Calculated properties

Q: What does r2SCAN+rVV10 give for the band of the O-H stretch of weakly hydrogen-bonded OH bonded to Si (the higher in wavenumber of 2 such; one mode per cell) at the reacting site after the step O-H* + MoCl5 → O-MoCl4* + HCl on α-cristobalite SiO2(101) with 4.9 single silanols per nm² (1.6 nm² cell) (remark: such values missed their lab check in r2SCAN+rVV10; the product may have lower forms)?
A: The harmonic frequency is 3731 cm-1 and the harmonic freq. (deuterated, H → D) is 2719 cm-1.

Task: estimate the r2SCAN+rVV10 result for monoclinic (P21/c) HfO2 with Y on 3.12% of the cation sites and F on 1.56% of the anion sites (stress-free, one quasi-random Hf31YO63F cell) (remark: not checked against measurements).
Answer: mean high-frequency relative permittivity 4.53

Q: What does r²SCAN give for a Ga atom (bonded to 5 O; 3.46 Å from the defect) at interstitial H (charge -1; as a hydroxyl; nearest metals Zn at 2.6 Å, In at 2.8 Å, Ga at 2.8 Å, In at 2.8 Å and Zn at 2.9 Å) in amorphous mixed oxide of indium, gallium and zinc in the atomic proportions 3:1:2 (remark: not checked against measurements; a learned potential made the glass; it may ionize in a larger cell; metals trap two of the electrons, and in HSE06 such forms are almost never as stable as charge +1; without the cell's charged background, about 0.2 eV higher per unit of positive charge; with the core hole its sign may differ)?
A: The Ga 1s binding energy shift in the initial-state approximation, relative to the Ga mean in the pristine film is -0.23 eV and the initial-state ΔBE(Ga 1s) vs. the same atom without the defect is 0.07 eV.

Task: estimate the r2SCAN+rVV10 result for one Kr atom in HfAl2O5 (amorphous) (at one cell's bottleneck, in a ring of 4 Al, 1 Hf and 5 O atoms, centred 1 Å from the nearest atom of the undisturbed glass, closest contact Kr to O 2.55 Å) (remark: a learned potential made the glass; bonds of the glass change; one of the path's saddles is unconfirmed, so the barrier may be too low; a lower path may be missing).
Answer: length of the activated jump 3.3 Å, maximum displacement of any glass atom between the initial and final states of the hop 1.8 Å, ΔE‡ for that one hop from the shallower to the deeper site (coarser settings) 1.08 eV and single-hop migration barrier from the deeper site (coarser settings) 2.00 eV

Q: What does r²SCAN give for a normal Si–Si bond carrying an added S atom close to the Si(001)/Si4O5N2 interface (1.0 Å into the Si from interface 1) (remark: one site in one model; shallow levels aren't counted)?
A: The stable defect charge state q from VBM to CBM of Si is 0.00 e.

Q: What does HSE06 on r2SCAN+rVV10 geometries give for Na-doped polar orthorhombic HfO2 (Pca2₁) with Na on 6.25% of cation sites and charge-compensating vacancies on 4.69% of O sites (stress-free, one quasi-random Hf30Na2O61 cell, lowest unconstrained path found for polarization reversal in 32 formula units) (remark: not checked against measurements; the path passes a structure below both polar states)?
A: The polarization reversal barrier is 6.6 meV per formula unit.

Q: What does HSE06 on r2SCAN geometries give for an In atom (bonded to 5 O at 2.08 to 2.46 Å) in amorphous In-Ga-O with In:Ga = 2:1 (defect-free, quenched sample 4) (remark: such values missed their lab check, which had only other elements; a learned potential made the glass)?
A: The C_Q (e²qQ/h) of ¹¹⁵In is -200 MHz.

Q: What does HSE06 on r2SCAN geometries give for a Ga atom (neighbours O at 1.80, 1.93 and 1.97 Å; nearest metal Ga at 2.90 Å; 1.71 Å from the defect) with the most spin in its sphere at an O vacancy with one H 2.4 Å away (charge 0; as H on metal; the missing O was bonded to 2 In and 1 Ga; the metals nearest to the vacant site are Ga at 1.7 Å, In at 2.0 Å, In at 2.6 Å, In at 3.1 Å and Ga at 3.5 Å) in amorphous In-Ga-O with In:Ga = 1:2 (remark: a learned potential made the glass; this form is never the stable one in HSE06)?
A: The s-like net spin within the atom's PAW radius is 0.171 electrons, the l = 1 projected spin population in the atom's PAW augmentation sphere is 0.125 electrons and the local d spin magnetization in the PAW sphere is 0.004 electrons.

Task: estimate the HSE06 (partly with r2SCAN force constants) + T-matrix result for a Mg-on-Ga substitution (MgGa) in wurtzite gallium nitride [P63mc, no. 186] (charge -1) (remark: not checked against measurements; the defect's scattering is probably a little low; a charged defect's resonance can depend on the cell's size).
Answer: lowest phonon resonance frequency (sharp or broad resonance) in the scattering phase shifts 7.6 THz

Task: estimate the optB88-vdW on rev-vdW-DF2 geometries result for an ordered monolayer of the phosphonic acid C18H39O3P (R-PO(OH)2 → RPO3H* + H*, R = octadecyl, H* on a surface anion) on bare RuO2(110) (remark: not checked against measurements; r2SCAN+rVV10's magnetism here may be an artefact; a small difference, which magnifies errors; at one density or more, a proton has passed between the heads, so the equation gives their average form; at one density or more, without spin, though the layer may be magnetic).
Answer: differential reaction energy per molecule from 2.55 to 3.40 molecules/nm² (negative = favorable) -3.7 eV

Task: estimate the r2SCAN ΔSCF on r2SCAN+rVV10 geometries result for a C atom (bonded to H, 2 C and N; one of 2 alike) of intact adsorbed SiH3(NiPr2) on pristine AlN (10-10) facet (coverage 1.08 per nm²) (remark: not checked against measurements; at best metastable, as a reacted form is lower).
Answer: core-level C 1s binding-energy shift (relative to C bonded to H, N and 2 C in gaseous SiH3(NiPr2)) 0.06 eV, initial-state part of the C 1s shift (relative to C bonded to H, N and 2 C in gaseous SiH3(NiPr2)) 1.29 eV and final-state (screening) part of the C 1s shift (relative to C bonded to H, N and 2 C in gaseous SiH3(NiPr2)) -1.23 eV

Q: What does transition-state theory on RPBE with r2SCAN+rVV10's prefactor give for a Fe adatom on Zn(0001) (remark: the same calculation in r2SCAN+rVV10 missed its lab check on barriers; the prefactor is assumed, and may be tenfold off)?
A: The kex per path, adatom ↔ surface atom (T = 25 °C) is 8100 s⁻¹, the kex per path, adatom ↔ surface atom (T = 100 °C) is 420000 s⁻¹, the kex per path, adatom ↔ surface atom (T = 250 °C) is 3.8e+07 s⁻¹ and the kex per path, adatom ↔ surface atom (T = 400 °C) is 4.6e+08 s⁻¹.

Q: What does r2SCAN+rVV10 give for a shorted MIM capacitor with a wurtzite AlN(0001) dielectric and Al(111) electrodes (12 cation planes thick, fcc Al strained to fit the film, abrupt single-domain model) (remark: not checked against measurements)?
A: The minimum principal strain of the electrode matched to the film (tensile positive) is -2.9 % and the highest eigenvalue of the in-plane strain tensor of the electrode matched to the film (tension positive) is -2.9 %.

Q: What does DD-r2SCAN give for the N–La complex (NO–LaHf) in o-hafnium oxide [Pca21, no. 29] (in its lowest form at each charge) (remark: not checked against measurements)?
A: The defect relaxation volume in charge state +2 at EF = E_VBM is 15.3 Å3, the defect relaxation volume in charge state +2 at EF = E_CBM is 19.0 Å3, the biaxial strain coefficient of the formation energy ((001) plane, tensile strain positive) in charge state +2, Fermi energy at the valence-band maximum is -214 meV/% and the formation energy strain slope, uniaxial tension ∥ [100], q = +2, EF − E_VBM = 0 is -125 meV/%.

Task: estimate the r2SCAN ΔSCF on r2SCAN+rVV10 geometries result for a Ru atom (bonded to 6 C, and to 4 Mo of the surface) of intact adsorbed RuCp2 on uncovered (110) face of molybdenum (coverage 0.89 per nm²) (remark: not checked against measurements; partly dissociated, with a bond stretched by over 18%; less sure for a transition metal in a compound).
Answer: core-level Ru 3d5/2 binding-energy shift (relative to Ru bonded to 10 C in gaseous RuCp2, after adding the adsorbate-free surface's work function) -1.37 eV, initial-state part of the Ru 3d5/2 shift (relative to Ru bonded to 10 C in gaseous RuCp2, after adding the adsorbate-free surface's work function) 1.77 eV and final-state (screening) part of the Ru 3d5/2 shift (relative to Ru bonded to 10 C in gaseous RuCp2, after adding the adsorbate-free surface's work function) -3.14 eV

Q: What does HISS give for a substitutional Pd dopant (PdGe) in α-germanium (net spin 1 μB at charge -1 and 0 μB at charge -2) (remark: the spin is unsure; such values missed their lab check)?
A: The relaxation energy in charge state -1, from the equilibrium geometry of charge state -2 is 0.16 eV, the dimensionless Huang–Rhys coupling constant S for the defect relaxing in charge state -1 from its charge -2 geometry is 15, the accepting-mode phonon energy ħΩ for charge state -1, along the -1/-2 configuration coordinate is 11 meV, the relaxation energy in charge state -2, from the equilibrium geometry of charge state -1 is 0.12 eV, the dimensionless Huang–Rhys coupling constant S for the defect relaxing in charge state -2 from its charge -1 geometry is 14 and the accepting-mode phonon energy ħΩ for charge state -2, along the -1/-2 configuration coordinate is 9 meV.

Task: estimate the DD-r2SCAN + one-dimensional multiphonon theory with HSE06 coupling result for a missing Ti atom (VTi) in anatase titanium dioxide (net spin 2 μB at charge 0 and 1 μB at charge -1, in a metastable form at charge -1) (remark: one charge is never the lowest (negative U); the host also self-traps holes; from an extrapolated curve; other routes probably dominate; such values missed their lab check badly, and real capture can be far faster).
Answer: direct multiphonon hole capture cross-section at 300 K, charge state -1 5.2e-17 cm²

Q: What does PW6B95-D3(BJ)//ωB97X-D3(BJ) give for the prereaction complex for the ligand exchange Hf(CH3)3I(g) + Al(CH3)3(g) → Hf(CH3)4(g) + Al(CH3)2I(g) (singlet) (remark: not checked against measurements)?
A: The enthalpy minus the summed enthalpies of the isolated reactants, all at 298 K is -78.3 kJ mol⁻¹.

Q: What does TASK give for a missing As atom near the Al2O3/In0.5Ga0.5As(001) interface, As-terminated on the In0.5Ga0.5As side (9.7 Å into the In0.5Ga0.5As from interface 1, the upper As-terminated (001) face of In0.5Ga0.5As against Al2O3, at a site bonded to 2 Ga + 2 In) (remark: one site in one model; a metastable level in HSE06; not converged with the cell's size; the same calculation in HSE06 missed its lab check)?
A: The ε(0/-1) − E_VBM, In0.5Ga0.5As is 0.64 eV.

Q: What does r2SCAN on HSE06 geometries give for the Ta–Cl complex (TaZr–ClO) in baddeleyite (zirconia) (charge +1, spin 1/2, on the O site with 3 Zr at a mean 2.09 Å, about C1 symmetry, nucleus: Zr with 7 O at 2.04 to 2.32 Å, 4.0 Å from the atom with the most spin) (remark: not checked against measurements)?
A: The e²qQ/h (⁹¹Zr) is -23.3 MHz.

Q: What does optB88-vdW on rev-vdW-DF2 geometries give for an ordered monolayer of the phosphonic acid C4H11O3P (R-PO(OH)2 → RPO3* + H2, R = butyl) on clean Ta(110) single-crystal surface (3.72 molecules per nm², 2 per cell) (remark: not checked against measurements; noisy by about 0.05 eV)?
A: The WF of the uncoated surface is 4.99 eV.

Q: What does RPBE//rev-vdW-DF2 give for SiH2I adsorbed on silicon-terminated RhSi(011) with the MnP structure (lattice axes b < a < c) and a precoverage of 12.6 Si per nm² (1.58 nm² cell) (remark: the same calculation in rev-vdW-DF2 missed its lab check on clean surfaces; the search may have missed a lower arrangement of the layer)?
A: The formation energy relative to SiH4(g), HI(g) and H2(g) is -0.89 eV and the shift in adsorption energy vs. the clean surface (positive if weaker) is 0.57 eV.

Task: estimate the HSE06 on r2SCAN geometries result for a Zn atom (bonded to 4 O; 3.83 Å from the defect) at interstitial H (charge +1; as a hydroxyl; nearest metals In at 2.6 Å, In at 2.7 Å, In at 2.8 Å, Zn at 3.0 Å and In at 3.1 Å) in amorphous In-Zn oxide (In:Zn = 1:1) (remark: such values missed their lab check; a learned potential made the glass).
Answer: QCC C_Q for Zn-67 -27.3 MHz

Q: What does r2SCAN+rVV10 give for Pt(MeCp)Me3 adsorbed on bare Ti(0001) (coverage 0.84 per nm², intact) (remark: partly dissociated, with a bond stretched by over 18%; the slab's magnetism is unchecked; the slab's magnetism is probably much exaggerated; at best metastable, as a reacted form is lower in r2SCAN+rVV10)?
A: The work function shift upon adsorption is -0.70 eV and the absolute value of the Hirshfeld magnetic moment on the adsorbate is 0.70 μ_B.

Task: estimate the r2SCAN + transition-state theory result for interstitial H in amorphous In-Ga-Zn oxide (In:Ga:Zn = 1:2:1) (171-atom sample no. 3) (remark: a learned potential made the glass; the activation energy is too high, to judge by measurements).
Answer: log₁₀(D₀ / cm² s⁻¹) for charge state +1, 100–400 °C -1.3

Task: estimate the transition-state theory on r2SCAN+rVV10 result for the reaction N-H* + Pt(MeCp)Me3 → N-Pt(MeCp)Me2* + CH4 (first ligand exchange) on β-Si3N4(0001) surface with 6.0 NH2/nm² and 6.0 NH/nm² (1.50 nm² cell) (remark: this method missed its lab check on barriers).
Answer: log10(k/s⁻¹) from the adsorbed state at 100 °C -13.5, log10(k/s⁻¹) from the adsorbed state at 200 °C -8.0, log10(k/s⁻¹) from the adsorbed state at 300 °C -4.4 and log10(k/s⁻¹) from the adsorbed state at 400 °C -1.9

Q: What does harmonic transition-state theory on rev-vdW-DF2 give for the elementary step cyclo[CCHCHCHCHCH]_ads → cyclo[CCCHCHCHCH]_ads + H_ads at the Si-terminated Mo5Si3(110) surface (remark: this method missed its lab check on barriers)?
A: The log10 of the forward rate coefficient in s⁻¹ at 200 °C is 5.6, the log10 of the forward rate coefficient in s⁻¹ at 300 °C is 6.8, the log10 of the forward rate coefficient in s⁻¹ at 400 °C is 7.7 and the log₁₀(k_−1/s⁻¹), reverse step, per site with θ = 1 for each reacting adsorbate, T = 300 °C is 1.8.

Task: estimate the HSE06 on r2SCAN geometries result for an In atom (bonded to 5 O at 2.01 to 2.34 Å) in amorphous In-Ga-O with In:Ga = 3:1 (defect-free, quenched sample 5) (remark: such values missed their lab check, which had only other elements; a learned potential made the glass).
Answer: C_Q (e²qQ/h) of ¹¹⁵In -363 MHz

Task: estimate the RPBE on r2SCAN geometries result for an In interstitial defect (In_i) in niobium carbide (NbC) [Fm-3m, no. 225] (remark: not checked against measurements; the ideal crystal is unstable in this method; it pushes an atom of C off its site).
Answer: solution energy of In relative to bulk In 10.77 eV

Q: What does HSE06 on r2SCAN geometries give for the screw-oriented perfect dislocation in aluminum arsenide (AlAs) [F-43m, no. 216] (Burgers vector 1/2⟨110⟩, line along ⟨110⟩, core structure: glide set, reconstructed with a double period, dipole array with cores 20 Å apart) (remark: this method missed its lab check)?
A: The highest occupied level relative to the bulk VBM (bulk band gap 2.09 eV) is 0.23 eV and the energy of the lowest empty state with respect to the top of the bulk valence band, at a bulk energy gap of 2.09 eV is 1.82 eV.

Q: What does TASK on r2SCAN geometries give for SiGe (F-43m) with 6.25% of the Si atoms replaced by Zn (1.5×10²¹ cm⁻³) (ordered alloy, periodic array of neutral dopants, at the undoped r2SCAN lattice, no spin-orbit coupling) (remark: not checked against measurements)?
A: The dopant-induced energy shift of the lowest-lying state split from the valence-band edge is -0.909 eV, the spectral weight carried by the lowest component of the split valence band maximum is 14 %, the doping-induced shift of the second-lowest sublevel of the split valence band edge is 0.427 eV and the spectral weight of the second-lowest VBM-derived level is 83 %.

Task: estimate the r2SCAN with a full core hole result for an O atom (neighbours Zn at 1.92 Å (which has 4 O), Zn at 2.08 Å (4 O), In at 2.16 Å (5 O), In at 2.28 Å (5 O); 3.24 Å from the defect) at an O vacancy (charge +2; the missing O was bonded to 1 In, 1 Ga and 1 Zn; nearest metals In at 2.6 Å, Zn at 2.7 Å, Zn at 2.8 Å, Ga at 2.9 Å and In at 3.1 Å) in amorphous InGaZnO4 (cooled at 270 K/ps) (1 eV broadening, energy scale calibrated to ZnO's measured peak) (remark: not checked against measurements; a learned potential made the glass; includes a lasting rearrangement of the glass).
Answer: oxygen K-edge photoabsorption cross section at peak 1 of 3 1.00 Mb, O K-edge XAS peak cross-section (peak 2 of 3) 0.84 Mb and O K-edge XANES intensity at the top of peak 3 of 3 (as a cross section) 0.38 Mb